1. amorphous InGaZnO_x (In/Ga/Zn molar ratio 2/1/2), O atom (neighbours Ga at 1.97 Å (which has 3 O), Zn at 2.01 Å (4 O), In at 2.15 Å (4 O), In at 2.32 Å (6 O); 2.5 Å from the defect) at an O vacancy (charge 0; the missing O was bonded to 1 In, 1 Ga and 1 Zn; nearest metals Ga at 1.5 Å, Zn at 1.6 Å, In at 2.2 Å, Zn at 3.3 Å and Zn at 3.4 Å): HSE06 ΔSCF on r2SCAN geometries (remark: not checked against measurements; a learned potential made the glass) core-electron binding energy shift ΔCEBE of O 1s from the O mean in the defect-free film 0.13 eV
2. amorphous SiO2 with 4.1 Si-CH3 per nm², O atom (in a molecule with no bond to the surface; bonded to C) of intact adsorbed CF3COOH, coverage 0.69 per nm²: PBEsol ΔSCF on r2SCAN+rVV10 geometries (remark: not checked against measurements; one small patch, and a learned potential made the glass) O 1s BE shift (reference: O attached to C in CF₃COOH vapor) -1.77 eV
3. SiO₂ on InGaZnO₄ (both amorphous), O atom (bonded to 2 Si at 1.64 to 1.66 Å and 1 In at 2.43 Å; 5.4 Å from the defect's centre; 3.0 Å into the amorphous SiO2 from the interface) at an O vacancy (charge 0; 1.3 Å into the amorphous InGaZnO4 from the interface) in a stack: HSE06 ΔSCF (remark: atoms' shifts narrowly missed their lab check; one small model of the interface; includes a wider rearrangement of the stack; includes this model's interface dipole) O 1s chemical shift from the average binding energy in the bulk-like region of the amorphous InGaZnO₄ in the absence of the defect 1.96 eV
4. amorphous InGaZnO_x (In/Ga/Zn molar ratio 4/2/3), O atom (of a hydroxyl; neighbours Zn at 1.98 Å (which has 4 O), Zn at 2.05 Å (4 O), Zn at 2.06 Å (4 O); H at 0.989 Å; 0.99 Å from the defect) at interstitial H (charge +1; as a hydroxyl; nearest metals Zn at 2.3 Å, Zn at 2.4 Å, Zn at 2.8 Å, In at 2.9 Å and Zn at 2.9 Å): HSE06 ΔSCF on r2SCAN geometries (remark: a learned potential made the glass; without the cell's charged background, about 0.2 eV higher per unit of positive charge) core-electron binding energy shift ΔCEBE of O 1s from the O mean in the defect-free film 1.41 eV
5. amorphous InGaZnO_x (In/Ga/Zn molar ratio 5/1/6), O atom (neighbours Zn at 1.93 Å (which has 4 O), Zn at 1.95 Å (3 O), In at 2.06 Å (4 O); 3.0 Å from the defect) at an O vacancy holding one H (charge -1; as H on metal; the missing O was bonded to 1 In, 1 Ga and 1 Zn; nearest metals Ga at 1.8 Å, Zn at 2.1 Å, In at 2.7 Å, In at 3.0 Å and Zn at 3.0 Å): HSE06 ΔSCF on r2SCAN geometries (remark: not checked against measurements; a learned potential made the glass; it may ionize in a larger cell; metals trap two of the electrons, and in HSE06 such forms are almost never as stable as charge +1; includes a lasting rearrangement of the glass; without the cell's charged background, about 0.2 eV higher per unit of positive charge) core-electron binding energy shift ΔCEBE of O 1s from the O mean in the defect-free film 0.15 eV
6. amorphous indium zinc oxide with an atomic In:Zn ratio of 5:1, hydroxyl's O at interstitial H (charge +1): HSE06 ΔSCF on r2SCAN geometries (remark: a learned potential made the glass; without the cell's charged background, about 0.2 eV higher per unit of positive charge) O 1s core-level shift (CLS) averaged over 8 sites and referenced to the mean O binding energy in the defect-free film 1.68 eV, lowest O 1s core-level shift among 8 sites, relative to the mean O 1s binding energy of the defect-free film 1.18 eV, O 1s BE shift vs. the defect-free film's O mean (highest of 8 sites) 2.26 eV
7. monoclinic HfO2 (space group P21/c), Sn on Hf's site next to interstitial O, charge 0, on the O site with 3 Hf at 2.04 to 2.14 Å, atom: O with 1 O at 1.49 Å and 3 Hf at 2.17 to 2.88 Å, part of the defect: HSE06 ΔSCF on r2SCAN geometries (remark: such values missed their lab check) O 1s core-level binding energy shift relative to the average over O sites in the perfect crystal 2.01 eV
8. indium gallium zinc oxide (space group P2/m), Hf_In-V_Ga, Ga and Zn ordered in rows, charge -2, on the In site with 6 O at 2.15 to 2.21 Å, atom: O with 1 Hf at 1.97 Å and 2 In at 2.12 to 2.15 Å, 2.0 Å from the defect: HSE06 ΔSCF on r2SCAN geometries (remark: such values missed their lab check) O 1s core-level shift relative to the same site in the perfect crystal -1.27 eV, O 1s core-level binding energy shift relative to the average over O sites in the perfect crystal -1.37 eV
9. SiO₂ film on (11̄00)-oriented 4H-SiC, O atom (bonded to 1 H at 1.04 Å, 1 C at 1.53 Å and 1 Si at 1.79 Å; bonded to the added H; 0.3 Å into the amorphous SiO2 from the interface) at interstitial H (charge +1; 0.5 Å into the amorphous SiO2 from the interface) in a stack: PBEsol ΔSCF on HSE06 geometries (remark: atoms' shifts narrowly missed their lab check; one small model of the interface) XPS binding-energy shift of O 1s from the same atom's defect-free value 2.78 eV, O 1s binding-energy shift excluding final-state screening, vs. the same atom with no defect 2.69 eV, final-state relaxation contribution to the O 1s BE shift vs. the same atom with no defect 0.09 eV
10. structural model 2 of SiO₂ on (110)-oriented Si, O atom (bonded to 2 Si at 1.63 Å with an angle of 151°; 3.5 Å from the defect's centre; 0.1 Å into the amorphous SiO2 from the interface) at a Si dangling bond (backed by three Si, a centre of the Pb family) (charge +1; 1.5 Å into the Si from the interface) in a stack: r2SCAN ΔSCF on HSE06 geometries (remark: atoms' shifts narrowly missed their lab check; one small model of the interface) O 1s chemical shift from the average binding energy in the bulk-like region of the amorphous SiO₂ in the absence of the defect -0.69 eV
11. alpha-Al2O3 (space group R-3c), As on O's site, charge +1, atom: O with 3 Al at 1.87 to 2.16 Å and 1 As at 1.98 Å, 2.0 Å from the defect: HSE06 ΔSCF on r2SCAN geometries (remark: such values missed their lab check) O 1s BE shift vs. pristine crystal 0.68 eV
12. HfO2 on In-terminated InAs(001), O atom (bonded to 2 Hf at 2.05 to 2.11 Å and 1 In at 2.16 Å; 0.7 Å into the amorphous HfO2 from the interface) in a stack: HSE06 ΔSCF (remark: atoms' shifts narrowly missed their lab check; one small model of the interface) O 1s BE shift (reference: mean peak position inside the amorphous HfO₂ film) -0.49 eV
13. diamond (carbon), Mg_C-O_C, charge -2, atom: O with 2 C at 1.38 Å and 1 Mg at 1.72 Å, part of the defect: r2SCAN ΔSCF (remark: such values missed their lab check) O 1s XPS chemical shift vs. interstitial O (q = 0) -0.92 eV, initial-state O 1s binding-energy shift with respect to the O interstitial with charge 0 -0.61 eV, O 1s XPS shift due to final-state effects (referenced to interstitial oxygen in the 0 charge state) -0.31 eV
14. amorphous InGaZnO_x (In/Ga/Zn molar ratio 2/1/1), O atom (neighbours Ga at 1.86 Å (which has 4 O), Ga at 1.94 Å (5 O), Ga at 2.13 Å (5 O), Zn at 2.17 Å (5 O); 3.79 Å from the defect) at an O vacancy holding one H (charge +1; as H on metal; the missing O was bonded to 1 In, 1 Ga and 2 Zn; nearest metals In at 1.9 Å, Zn at 2.0 Å, Zn at 2.1 Å, Ga at 2.2 Å and Ga at 3.6 Å): LAK ΔSCF on r2SCAN geometries (remark: not checked against measurements; a learned potential made the glass; without the cell's charged background, about 0.2 eV higher per unit of positive charge) core-electron binding energy shift ΔCEBE of O 1s from the O mean in the defect-free film 0.32 eV
15. 4H-carborundum (space group P6₃mc), N_C-Oᵢ, 4H polytype, charge -1, on the C site with 4 Si at 1.89 Å, atom: O with 3 Si at 1.69 to 1.77 Å, part of the defect: HSE06 ΔSCF on r2SCAN geometries (remark: such values missed their lab check) ΔEB(O 1s) relative to O_C (q = +2) -4.46 eV
16. amorphous In-Ga-Zn oxide (In:Ga:Zn = 3:1:2), O atom (neighbours Ga at 1.81 Å (which has 4 O), Zn at 1.90 Å (5 O), In at 2.23 Å (6 O); 3.4 Å from the defect) at an O vacancy (charge 0; the missing O was bonded to 2 In and 1 Ga; nearest metals In at 1.7 Å, In at 2.3 Å, Ga at 2.4 Å, Ga at 3.1 Å and Zn at 3.5 Å): HSE06 ΔSCF on r2SCAN geometries (remark: not checked against measurements; a learned potential made the glass; it may ionize in a larger cell) core-electron binding energy shift ΔCEBE of O 1s from the O mean in the defect-free film -0.56 eV
17. amorphous InGaZnO_x (In/Ga/Zn molar ratio 4/1/1), O atom (neighbours In at 2.03 Å (which has 4 O), In at 2.14 Å (4 O), In at 2.17 Å (6 O); 2.0 Å from the defect) at an O vacancy (charge +2; the missing O was bonded to 4 In; nearest metals In at 2.2 Å, In at 2.2 Å, In at 2.7 Å, In at 3.4 Å and In at 3.7 Å): LAK ΔSCF on r2SCAN geometries (remark: not checked against measurements; a learned potential made the glass; includes a lasting rearrangement of the glass; without the cell's charged background, about 0.2 eV higher per unit of positive charge) core-electron binding energy shift ΔCEBE of O 1s from the O mean in the defect-free film 0.22 eV
18. amorphous Al2O3 on amorphous In3GaZn2O8, O atom (bonded to 1 H at 0.98 Å, 1 Zn at 1.95 Å and 1 In at 2.15 Å; bonded to the added H; 1.5 Å into the amorphous In3GaZn2O8 from the interface) at an O vacancy with added 2 H (charge +3; spin moment 1 μB; 1.9 Å into the amorphous In3GaZn2O8 from the interface) in a stack: r2SCAN ΔSCF on HSE06 geometries (remark: atoms' shifts narrowly missed their lab check; one small model of the interface; the mean of any spin-split line; includes a wider rearrangement of the stack; the passivant doesn't stay bonded at the defect) XPS binding-energy shift of O 1s from the same atom's defect-free value 2.32 eV
19. amorphous Al2O3 on amorphous InGaZnO4, O atom (bonded to 1 H at 1.00 Å, 1 Sn at 1.97 Å and 1 Zn at 2.03 Å; bonded to the added H and Sn; 0.6 Å into the amorphous InGaZnO4 from the interface) at Sn on Ga's site with added H (charge +2; 0.5 Å into the amorphous InGaZnO4 from the interface) in a stack: PBEsol ΔSCF on HSE06 geometries (remark: atoms' shifts narrowly missed their lab check; one small model of the interface; includes a wider rearrangement of the stack; atoms move off their sites) O 1s chemical shift from the average binding energy in the bulk-like region of the amorphous InGaZnO₄ in the absence of the defect 1.48 eV, O 1s binding energy shift due to initial-state effects, relative to the line averaged over the interior of the amorphous InGaZnO₄ before the defect is introduced 0.58 eV, O 1s final-state shift, referenced to the mean peak position in the interior of the pristine amorphous InGaZnO₄ 0.90 eV
20. film of SiO₂ on (001) Si₀.₇₅Ge₀.₂₅ fully strained to Si, O atom (bonded to 2 Si at 1.61 to 1.68 Å with an angle of 150°; 2.5 Å from the defect's centre; 0.1 Å into the Si0.75Ge0.25 from the interface) at interstitial H (charge +1; 1.0 Å into the Si0.75Ge0.25 from the interface) in a stack: r2SCAN ΔSCF on HSE06 geometries (remark: atoms' shifts narrowly missed their lab check; one small model of the interface; the alloy is an ordered stand-in; includes this model's interface dipole) O 1s chemical shift from the average binding energy in the bulk-like region of the amorphous SiO₂ in the absence of the defect -0.29 eV
21. bare RuAl (110) substrate, O atom (in C2CoNO3; bonded to N) of reacted Co(CO)3(NO) (split into C2CoNO3 (on Al and Ru) and CO (on Ru)), surface coverage 1.00 nm⁻²: r2SCAN ΔSCF on r2SCAN+rVV10 geometries (remark: not checked against measurements; other products may be lower) ΔBE(O 1s) vs. O bonded to N in Co(CO)₃(NO)(g) (adsorbate-free surface work function Φ added) -4.50 eV, initial-state part of BE(O 1s) + Φ(adsorbate-free surface) − BE(1s of N-bonded O in Co(CO)₃(NO) gas) -1.55 eV, screening term in ΔEB(O 1s) relative to N-bound O in Co(CO)₃(NO)(g), with the adsorbate-free work function φ added to the Fermi-referenced EB -2.95 eV
22. monoclinic zirconium(IV) oxide (space group P2₁/c), Sc_Zr, charge -1, atom: O with 2 Zr at 2.03 to 2.12 Å and 1 Sc at 2.07 Å, 2.1 Å from the defect: HSE06 ΔSCF on r2SCAN geometries (remark: such values missed their lab check) O 1s core-level shift relative to the same site in the perfect crystal -0.49 eV, O 1s core-level binding energy shift relative to the average over O sites in the perfect crystal -0.74 eV
23. clean C54-TiSi₂(001) slab, O atom (bonded to H and C, and to Ti of the surface) of intact adsorbed HCOOH, surface coverage 0.64 nm⁻²: RPBE ΔSCF on r2SCAN+rVV10 geometries (remark: not checked against measurements; the thin slab distorts; the surface is metastable, as it has a lower form) XPS chemical shift of O 1s vs. O bonded to H and C in the free HCOOH molecule, corrected by adding the adsorbate-free surface's work function -3.13 eV
24. amorphous InGaZnO_x (In/Ga/Zn molar ratio 2/2/1), O atom (neighbours Zn at 1.86 Å (which has 4 O), Zn at 1.86 Å (5 O), In at 2.07 Å (6 O); 2.75 Å from the defect) at interstitial H (charge -1; as H on metal; nearest metals Zn at 1.6 Å, In at 1.9 Å, In at 3.0 Å, Zn at 3.3 Å and Zn at 3.3 Å): LAK ΔSCF on r2SCAN geometries (remark: not checked against measurements; a learned potential made the glass; usually not the lowest form at this charge; includes a lasting rearrangement of the glass; without the cell's charged background, about 0.2 eV higher per unit of positive charge) core-electron binding energy shift ΔCEBE of O 1s from the O mean in the defect-free film -0.88 eV
25. HfO2 on Si(001), O atom (bonded to 3 Hf at 1.99 to 2.32 Å; 3.3 Å from the defect's centre; 3.0 Å into the amorphous HfO2 from the interface) at an O vacancy (charge +2; 4.2 Å into the amorphous HfO2 from the interface) in a stack: HSE06 ΔSCF (remark: atoms' shifts narrowly missed their lab check; one small model of the interface; includes a wider rearrangement of the stack; atoms move off their sites; the defect has rebonded away from its first site; not converged with the cell's size) O 1s chemical shift from the average binding energy in the bulk-like region of the amorphous HfO₂ in the absence of the defect 0.94 eV
26. clean (110) surface of molybdenum, O atom (bonded to Mo, and to Mo of the surface) of intact adsorbed MoO2Cl2, surface coverage 0.89 nm⁻²: PBEsol ΔSCF on r2SCAN+rVV10 geometries (remark: not checked against measurements; partly dissociated, with a bond stretched by over 18%; at best metastable, as a reacted form is lower) ΔBE(O 1s) vs. O bonded to Mo in MoO₂Cl₂(g) (adsorbate-free surface work function Φ added) -3.60 eV
27. rhombohedral LaAlO3 (space group R-3c), vacancy of La, charge -3, atom: O with 2 Al at 1.86 to 1.87 Å and 3 La at 2.59 to 2.66 Å, 2.7 Å from the defect: HSE06 ΔSCF on r2SCAN geometries (remark: such values missed their lab check) O 1s BE shift vs. pristine crystal -0.62 eV
28. Si(100)-(2×1) with the dangling bond of every dimer atom saturated by one Cl, O atom (in CH2O2; bonded to H and C) of reacted HCOOH (inserted into a surface Si-Si bond), surface coverage 0.85 nm⁻²: HSE06 ΔSCF on r2SCAN+rVV10 geometries (remark: not checked against measurements; other products may be lower) ΔEB(O 1s) referenced to gas-phase HCOOH (O bonded to H and C) -2.23 eV
29. amorphous In-Ga oxide (In:Ga = 3:1), random atom, defect-free: r2SCAN ΔSCF (remark: not checked against measurements; a learned potential made the glass) O 1s core-level shift (CLS) averaged over 32 sites and referenced to the mean O binding energy in the defect-free film 0.12 eV, lowest O 1s core-level shift among 32 sites, relative to the mean O 1s binding energy of the defect-free film -0.73 eV, O 1s BE shift vs. the defect-free film's O mean (highest of 32 sites) 0.95 eV, O 1s ΔBE spread (1σ over 32 sites) 0.37 eV, O 1s core-level shift (CLS) from the mean O 1s binding energy of the defect-free film, averaged over the 8 sites with 2 In and 1 Ga nearest neighbours 0.26 eV, O 1s ⟨ΔEb⟩ over the 6 sites with bonds to 3 In (zero at the mean O binding energy of the film without defects) -0.29 eV
30. Si(001)–Si₄O₅N₂ interface, O atom (bonded to 2 Si at 1.62 to 1.66 Å with an angle of 121°; 3.3 Å from the defect's centre; 1.8 Å into the Si from the interface) at a Si dangling bond (backed by three Si, a model of the Pb1 centre) (charge +1; 1.4 Å into the Si from the interface) in a stack: r2SCAN ΔSCF on HSE06 geometries (remark: atoms' shifts narrowly missed their lab check; one small model of the interface; includes this model's interface dipole) O 1s chemical shift from the average binding energy in the bulk-like region of the amorphous Si₄O₅N₂ in the absence of the defect -0.98 eV
31. wurtzite ZnO (space group P63mc), Pb on Zn's site, charge 0, atom: O with 3 Zn at 1.96 Å and 1 Pb at 2.35 Å, 2.4 Å from the defect: HSE06 ΔSCF on r2SCAN geometries (remark: such values missed their lab check) O 1s BE shift vs. pristine crystal -0.56 eV
32. rutile germanium(IV) oxide, Al_Ge, charge -1, atom: O with 2 Ge at 1.85 to 1.86 Å and 1 Al at 1.88 Å, 1.9 Å from the defect: r2SCAN ΔSCF (remark: such values missed their lab check) O 1s BE shift vs. pristine crystal -0.71 eV, O 1s BE shift due to initial-state effects, relative to the perfect lattice -0.93 eV, screening contribution to the O 1s binding-energy shift with respect to the pristine crystal 0.22 eV